transition-state theory on r2SCAN+rVV10 run on clean ruthenium (0001) surface, RuO4 adsorbed on a full inhibitor layer of butanoic acid (bound by nPrCOOH → C4H7O2* + ½ H2; 6.3 per nm²), less one molecule per cell,, 1.57 nm² supercell (remark: not checked against measurements; it binds more strongly between the inhibitors; the adsorbed precursor is ionized, so this holds only at about one per cell; with estimated vibrations) finished: Arrhenius desorption activation energy of the intact molecule at 250 °C = 0.90 eV, log10 of the frequency factor for molecular desorption in s⁻¹ at 250 °C = 15.4, 150 °C rate constant for desorption as the intact molecule, as log10(k/s⁻¹) = 4.6, 250 °C rate constant for desorption as the intact molecule, as log10(k/s⁻¹) = 6.7, 350 °C rate constant for desorption as the intact molecule, as log10(k/s⁻¹) = 8.1
transition-state theory on HSE06-D3(BJ)//r2SCAN+rVV10 run on AlN(0001), with NH2 on three in four of the top Al atoms and NH3 on the rest, carrying the product of N-H* + Ru(cymene)(chd) → N-Ru(cymene)(chd·H)*, reaction Ru(cymene)(chd·H)* + H2 → Ru(chd·H)(H2)* + cymene (with the co-reactant's H-H bond parted), 1.00 nm² cell, gas at 10 Pa (remark: not checked against measurements; a lower path may exist; crowded by its periodic images; the ligand could probably leave far faster unaided; the polar slab has an unscreened field; the precursor's own reaction is doubtful; the reference surface relaxed to a lower form) finished: log10 of the site-normalized net reaction rate in s⁻¹ at 150 °C, with competing channels neglected = 5.0, log10 of the site-normalized net reaction rate in s⁻¹ at 250 °C, with competing channels neglected = 4.9, log10 of the site-normalized net reaction rate in s⁻¹ at 350 °C, with competing channels neglected = 4.9, log10 of the site-normalized net reaction rate in s⁻¹ at 450 °C, with competing channels neglected = 4.9
transition-state theory on rev-vdW-DF2//r2SCAN+rVV10 run on methyl-functionalized amorphous SiO₂ (model of SiOCH) with 2.8 Si-CH₃/nm² and 1.4 OH/nm², reaction O-H* + Ir(MeCp)(chd) → O-Ir(MeCp)(chd·H)* (Ir(MeCp)(chd) = (1,3-cyclohexadiene)(methylcyclopentadienyl)iridium), 1.45 nm² supercell, gas pressure 10 Pa (remark: this method missed its lab check on sticking probabilities; one patch of a glass that a learned potential made; the slab may have a lower form) finished: Arrhenius activation energy E_a with the adsorbed state as initial state, T = 250 °C = 1.30 eV, lg(k/s⁻¹) for the reaction starting from the adsorbed state, 250 °C = -1.1, log k_b (base 10, backward reaction, s⁻¹) at 250 °C = 3.1, base-10 logarithm of the per-site forward rate in s⁻¹ at 250 °C, assuming no reverse reaction = -9.2
r2SCAN+rVV10 run on amorphous HfO₂ with 6.7×10¹⁴ OH/cm², reaction O-[C5H10F3Si]* + Hf(NMe2)4 → O-Hf(NMe2)3* + [C5H10F3Si]NMe2 (Hf(NMe2)4 = tetrakis(dimethylamido)hafnium) at a full inhibitor layer of (dimethylamino)dimethyl(3,3,3-trifluoropropyl)silane (bound by SiMe2(C2H4CF3)(NMe2) + H* → SiC5H10F3* + C2H7N; 1.7 per nm²), 1.19 nm² supercell (remark: not checked against measurements; one patch of a glass that a learned potential made; other bonds change too) finished: final-state energy with products adsorbed, relative to reactants at infinite separation = -0.72 eV
HSE06-D3(BJ)//r2SCAN+rVV10 run on (0001)-oriented β-Si₃N₄ surface functionalized with chlorine at 6.0 atoms/nm² and NH at 6.0 groups/nm², reaction Cl* + MoF6 → F* + MoF5Cl, 1.50 nm² supercell (remark: r2SCAN+rVV10 missed its lab check on barriers) finished: barrier height measured from the adsorbed state = 1.88 eV, transition-state energy relative to the separated reactants = 1.60 eV
transition-state theory on r2SCAN+rVV10 run on clean cobalt (0001) surface, reaction CoCp2 → Co(C5H5)* + C5H5* (CoCp2 = bis(cyclopentadienyl)cobalt) at a full inhibitor layer of acetic acid (bound by AcOH → C2H3O2* + ½ H2; 6.8 per nm²), 1.47 nm² supercell, gas pressure 10 Pa (remark: not checked against measurements; a structure isn't fully relaxed; a surface atom is drawn up, over an unknown barrier; from a constrained structure, not a true saddle; with estimated vibrations) finished: lg(A/s⁻¹) for the forward reaction of the adsorbed reactant, T = 250 °C = 11.2, lg(k/s⁻¹) for the reaction starting from the adsorbed state, 250 °C = -26.8
transition-state theory on r2SCAN+rVV10 run on amorphous InGaZnO₄ with 6.9×10¹⁴ OH/cm², reaction O-H* + MoF6 → O-MoF5* + HF (with that O pulled off the surface in the product's settled form), 1.16 nm² supercell, gas pressure 10 Pa (remark: this method missed its lab check on sticking probabilities; a lower, reacted state exists; one patch of a glass that a learned potential made; other bonds change too; the slab has a lower form; with estimated vibrations) finished: log k_b (base 10, backward reaction, s⁻¹) at 250 °C = 7.8, lg of the reactive collision probability at the surface at 250 °C = 0.0
transition-state theory on r2SCAN+rVV10 run on clean copper (111) surface, reaction HfCp2Me2 → Hf(C5H5)2Me* + Me* (HfCp2Me2 = bis(cyclopentadienyl)dimethylhafnium) at a full inhibitor layer of butanethiol (bound by BuSH → C4H9S* + ½ H2; 6.1 per nm²), 1.48 nm² supercell, gas pressure 10 Pa (remark: not checked against measurements; a surface atom is drawn up, over an unknown barrier; from a constrained structure, not a true saddle; the top is only an upper limit; the top may be a constrained point on the way into the layer; with estimated vibrations) finished: lg(A/s⁻¹) for the forward reaction of the adsorbed reactant, T = 250 °C = 12.0
rev-vdW-DF2//r2SCAN+rVV10 run on clean tungsten (110) surface, reaction Mo(cht)(CO)3 → Mo(cht)(CO)2* + CO* (Mo(cht)(CO)3 = tricarbonyl(cycloheptatriene)molybdenum) at a full inhibitor layer of butylphosphonic acid (bound by BuPO3H2 → PC4H10O3* + ½ H2; 5.4 per nm²), 1.48 nm² supercell (remark: not checked against measurements; a structure isn't fully relaxed; from a constrained structure, not a true saddle) finished: transition-state energy relative to the separated reactants = 8.42 eV, barrier height measured from the adsorbed state = 8.97 eV, change in transition-state energy due to the inhibitor (inhibited − uninhibited, most favorable site on each) = 13.64 eV
transition-state theory on r2SCAN+rVV10 run on unpassivated a-Al₂O₃ slab without adsorbates, reaction Mo(PhEt)2 → Mo(PhEt)* + PhEt (Mo(PhEt)2 = bis(ethylbenzene)molybdenum), 1.11 nm² supercell, gas pressure 10 Pa (remark: this method missed its lab check on sticking probabilities; a lower path may exist; crowded by its periodic images; from a constrained structure, not a true saddle; includes a rearrangement of the surface; one patch of a glass that a learned potential made; with estimated vibrations) finished: Arrhenius activation energy E_a with the adsorbed state as initial state, T = 250 °C = 1.37 eV, lg(A/s⁻¹) for the forward reaction of the adsorbed reactant, T = 250 °C = 11.1, lg(k/s⁻¹) for the reaction starting from the adsorbed state, 250 °C = -2.1
transition-state theory on optB88-vdW//r2SCAN+rVV10 run on Co native oxide surface model: wurtzite CoO(0001), 5.7 OH/nm², all bridging, tricarbonyl(trimethylenemethane)ruthenium adsorbed on a full inhibitor layer of (dimethylamino)trimethylsilane (bound by SiMe3(NMe2) + H* → SiC3H9* + C2H7N; 2.8 per nm²), less one molecule per cell,, 1.40 nm² supercell, gas pressure 10 Pa (remark: not checked against measurements; this method nearly closes the oxide's gap; with estimated vibrations) finished: log10(θ) at adsorption-desorption equilibrium for the intact molecule, 250 °C, reactions ignored = -5.3
transition-state theory on optB88-vdW//r2SCAN+rVV10 run on clean molybdenum (110) surface, reaction [O]* + Mo(CO)6 → [O]Mo(CO)5* + CO at a full inhibitor layer of acetic acid (bound by AcOH → C2H3O* + O* + ½ H2; 3.9 per nm²), 1.54 nm² supercell, gas pressure 10 Pa (remark: not checked against measurements; from a constrained structure, not a true saddle; the top may be a constrained point on the way into the layer; with estimated vibrations) finished: Arrhenius activation energy E_a with the adsorbed state as initial state, T = 250 °C = 1.02 eV, lg(k/s⁻¹) for the reaction starting from the adsorbed state, 250 °C = -0.9, log k_b (base 10, backward reaction, s⁻¹) at 250 °C = 2.8, lg of the reactive collision probability at the surface at 250 °C = -11.8
HSE06-D3(BJ)//r2SCAN+rVV10 run on amorphous Ta₂O₅ surface with an OH density of 4.7 nm⁻² and chemisorbed O-Ru(EtCp)* formed when Ru(EtCp)(NC4H4) reacts at O-H* and releases pyrrole, reaction Ru(EtCp)* + H2 → RuH* + EtCpH, 1.27 nm² supercell (remark: not checked against measurements; one patch of a glass that a learned potential made; the slab has a lower form) finished: final-state energy with products adsorbed, relative to reactants at infinite separation = 0.10 eV, reaction energy to the fully separated products, referenced to the separated reactants = 2.34 eV, by-product desorption energy = 2.24 eV
transition-state theory on rev-vdW-DF2//r2SCAN+rVV10 run on bare cubic TaN(100), distorted, reaction Hf(NMe2)4 → Hf(NMe2)3* + NMe2* (Hf(NMe2)4 = tetrakis(dimethylamido)hafnium) at a full inhibitor layer of aniline (bound by aniline → C6H6N* + ½ H2; 3.9 per nm²), 1.54 nm² cell, gas at 10 Pa (remark: not checked against measurements; a structure isn't fully relaxed; from a constrained structure, not a true saddle; its electronic state is in doubt; the final products' energy is unknown; the ideal slab's distortion is peculiar to this cell; with estimated vibrations) finished: log10 of the site-normalized net reaction rate in s⁻¹ at 150 °C, with competing channels neglected = -52.1, log10 of the site-normalized net reaction rate in s⁻¹ at 250 °C, with competing channels neglected = -43.5, log10 of the site-normalized net reaction rate in s⁻¹ at 350 °C, with competing channels neglected = -37.6
r2SCAN+rVV10 run on clean platinum (111) surface, reaction Ru(acac)2(CO)2 → C12H13O6Ru* + H* (by C-H scission; Ru(acac)2(CO)2 = bis(acetylacetonato)dicarbonylruthenium), 1.67 nm² supercell finished: Bader charge of the reacting C atom at the transition state = -0.13 e, Bader charge of the reacting H atom at the transition state = 0.10 e
ωB97M-V//r2SCAN+rVV10 run on O-MoO₂Br*-bearing amorphous TiO₂ surface with 4.1 OH per nm², made by O-H* + MoO₂Br₂ → O-MoO₂Br* + HBr, reaction MoO2Br* + H2 → MoHO2* + HBr, 1.46 nm² supercell (remark: not checked against measurements; one patch of a glass that a learned potential made; the precursor's own reaction is doubtful) finished: barrier height measured from the adsorbed state = 1.37 eV, transition-state energy relative to the separated reactants = 1.27 eV, final-state energy with products adsorbed, relative to reactants at infinite separation = 0.63 eV, reaction energy to the fully separated products, referenced to the separated reactants = 1.01 eV, by-product desorption energy = 0.38 eV